Simulation summary

compound	symmetry	system	theory	remark	substitution energy [eV]
trigonal ordered Mg₀.₅Cd₀.₅S₀.₇₅Se₀.₂₅	P3m1	substitutional Hg on the Cd site (Hg_Cd) (next to 1 S and 3 Se), 1 out of 8	r2SCAN meta-GGA	-	1.12
YRu4P2	P42/mnm	Cu substituting for Ru, 1 in 16	SevenNet-l3i5 (machine-learned potential)	-	0.32
In4P3As	I212121	S substituting for As, 1 in 4	r2SCAN meta-GGA	-	0.20
rhombohedral intermetallic CaMgY₂Au₄	R3̄m	substitutional Zr on the Ca site (Zr_Ca), 1 out of 4	PET-OMat-S (machine-learned potential)	-	0.59
monoclinic zirconium iridium antimonide (Zr₁₀IrSb₅)	C2	substitutional Ta on the Zr site (Ta_Zr) (site 4 of 6), 1 out of 20	r2SCAN meta-GGA	-	1.36
orthorhombic ordered Cd₀.₅Zn₀.₅S₀.₇₅Se₀.₂₅	Fmm2	substitutional Cl on the S site (Cl_S) (site 2 of 2), 1 out of 12	HSE06 hybrid DFT	doubtful: it includes the strain energy of another functional's geometry	1.29
RuIr2Cu2Al4	C2	Mn substituting for Ru, 1 in 4	DFT (PBEsol)	-	-0.77
orthorhombic In₃AsSSe₂	Pmn2₁	substitutional Ge on the As site (Ge_As), 1 out of 4	PET-OMat-S (machine-learned potential)	-	1.07